Computed values

| Formula | Space group | Case | Functional | Remark | Result |
|---|---|---|---|---|---|
| CCCCC on the (101) face of Al/Cu-terminated θ-CuAl₂ | - | - | rev-vdW-DF2 | the surface itself rearranges | net Bader charge on the adsorbate -2.87 e; work function change on adsorption (one adsorbate per 1.41 nm²) 0.20 eV; highest harmonic wavenumber of the adsorbate 1865 cm-1 |
| α-quartz silicon(IV) oxide | - | B at the Si position complexed with Cu in an interstitial position (B_Si–Cuᵢ), net spin 1 μB at charge -1 and 0 μB at charge -2, in a metastable form at charge -1 | r2SCAN | it has rearranged away from the named sites; one charge is never the lowest (negative U); this method missed its lab check | transition level above valence band (-1/-2) 3.97 eV; transition level below conduction band (-1/-2) 2.63 eV |
| gaseous TaH3CpCl | - | - | ωB97X-D3(BJ) | - | dipole moment 3.97 D |
| baddeleyite (zirconium(IV) oxide) | - | Pb at the Zr position (Pb_Zr) | HSE06 | a further charge may be stable | highest stable charge 0.00 e; lowest stable charge -2 e |
| monoclinic hafnium(IV) oxide | P2₁/c, #14 | Zr at the Hf position complexed with a vacancy on the O sublattice (Zr_Hf–V_O), charge -1, spin 1/2, on the O site with 4 Hf at a mean 2.20 Å, about C1 symmetry, nucleus: Hf with 7 O at 2.04 to 2.25 Å, 5.74 Å from the atom with the most spin | HSE06 | hardly checked against measurements for such a metal; the orbital term is left out, and may be large; the isotropic part lacks core polarization | principal ¹⁷⁷Hf hyperfine value (smallest in size) 15.4 MHz; principal ¹⁷⁷Hf hyperfine value (middle in size) 16.3 MHz; principal ¹⁷⁷Hf hyperfine value (largest in size) 16.8 MHz |
| wurtzite GaN | P63mc | Cd on Ga's site next to Fe on Ga's site, in its lowest form at each charge | HSE06 | its two charges lie on unlike sites or axes; not checked against measurements | transition level above valence band (0/-1) 0.80 eV; pressure coefficient of the transition level's height above the valence band (0/-1) 8 meV/GPa; pressure coefficient of the transition level's depth below the conduction band (0/-1) 30 meV/GPa |
| loss of one H atom from adsorbed CH₂N(CH)CH₂CH₂N to the Co/Si-terminated CoSi₂(110) surface, leaving CHN(CH)CH₂CH₂N* and H* | - | - | r2SCAN+rVV10//rev-vdW-DF2 | the same calculation in rev-vdW-DF2 missed its lab check | activation barrier from the adsorbed reactant 0.50 eV |
| amorphous Ga-Zn oxide (Ga:Zn = 5:1) | - | Ga atom (bonded to 5 O; 3.82 Å from the defect) at interstitial H (charge -1; as a hydroxyl; nearest metals Zn at 2.5 Å, Ga at 2.5 Å, Ga at 2.5 Å, Ga at 2.6 Å and Ga at 2.8 Å) | r2SCAN | not checked against measurements; a learned potential made the glass; metals trap two of the electrons; includes a lasting rearrangement of the glass; without the cell's charged background, about 0.2 eV higher per unit of positive charge; with the core hole its sign may differ | initial-state Ga 1s binding-energy shift (relative to its element's mean in the defect-free film) 0.04 eV; initial-state Ga 1s binding-energy shift (relative to the same atom without the defect) 0.17 eV |